formula & symmetry & system & functional & remark & result \\
\hline
E-phase NiTiSi & - & - & r²SCAN+rVV10 & - & DOS near E$_F$ (about ±0.4 eV) 0.469 states/eV per atom \\
Ge$_8$S$_3$Se$_3$Te$_2$ & Cm, no. 8 & - & MS1 & doubtful: it includes the strain energy of another functional's geometry & enthalpy of formation -0.11 eV atom⁻¹ \\
B20 RuGe & P213 & Sn substituting for Ge, 12.5% Sn & optB88-vdW & - & calculated highest occupied to lowest unoccupied eigenvalue gap 0.085 eV \\
Bi$_4$Sn$_2$In$_5$ & P2/m, no. 10 & neutral Sn vacancy, 33-atom cell & PBEsol & - & mean outward relaxation of the nearest neighbours around the defect -0.177 Å; maximum displacement of a host atom from its unrelaxed position 0.403 Å \\
Al$_2$BP$_2$As(100) slab & I$\bar{4}$m2, no. 119 & 3.6 Å film & r²SCAN & - & surface energy 0.65 J/m2 \\
Zn$_3$CdMg$_4$O$_8$ & P1, no. 1 & neutral Zn vacancy (site 2 of 3), 32-atom cell, from the pure elements & SevenNet-0 (machine-learned potential) & - & formation energy 5.40 eV \\
Pu(010) slab & Fddd, no. 70 & 9.7 Å film & MS-B86bl & - & DOS near E$_F$ (about ±0.2 eV) 2.757 states/eV per atom \\
Sc3BiSbTe & C2 & - & WC & doubtful: it includes the strain energy of another functional's geometry & formation energy referenced to the C2/c phases of Sc$_3$Sb$_2$Te and Sc$_3$Bi$_2$Te 0.185 meV/atom \\
MnB$_2$ & P6/mmm, no. 191 & substitutional Ga on the B site, 1 in 16 & MS1 & - & DOS near E$_F$ (about ±0.4 eV) 0.167 states/eV per atom; cell spin magnetic moment 0.000 μB; maximum local spin moment 2.752 μB \\
Sc5Bi4Se & - & (001) film, about 15 Å thick (on the ordered crystal's own axes), with In for the outermost Bi & PBEsol & - & workfunction 4.58 eV \\
triclinic VWS2Se2 & P1 & Bi(S) center (site 4 of 4), 1 in 8 & HSE06+D3(BJ) & doubtful: the cells may differ in a second way, such as a distortion that only some of them made, so their differences needn't come from the stated change & substitution energy E$_{sub}$ 2.29 eV \\
InAuNi$_2$Sb & P3m1, no. 156 & neutral native Ni interstitial, 45-atom cell, from the pure elements & HSE06 & doubtful: it includes the strain energy of another functional's geometry & formation energy -0.16 eV \\